First-principles data

[transition-state theory on HSE06-D3(BJ)//r2SCAN+rVV10] a-HfO2 (6.7 OH/nm²), reaction Hf(NMe2)4 → HfC8H24N4(H)* (in which the surface's O-H bond parts, with what it took from the surface in brackets; Hf(NMe2)4 = tetrakis(dimethylamido)hafnium) at a full inhibitor layer of isopropanol (bound by iPrOH + OH* → C3H7O* + H2O; 5.0 per nm²), less one molecule per cell,, 1.19 nm² slab cell, gas phase at 10 Pa (remark: not checked against measurements; one patch of a glass that a learned potential made; with estimated vibrations): Arrhenius activation energy at 250 °C, relative to the adsorbed state = 1.09 eV, decadic logarithm of the rate coefficient in s⁻¹ for reaction out of the adsorbed state at 250 °C = -0.6, log10(r_fwd / s⁻¹) per site at 250 °C, reverse reaction neglected = -11.7